{"formula": "Ti→Al substitution (Ti in place of Al) at the Σ3 (112)[1-10] symmetric tilt GB in CsCl-structure NiAl", "case": "most stable site, one solute atom per 0.80 nm²", "xc": "r2SCAN meta-GGA", "shortest Ti-Ni distance from the solute [Å]": 2.44, "shortest Ti-Al distance from the solute [Å]": 2.85, "Voronoi volume of the Ti solute [Å³]": 11.9}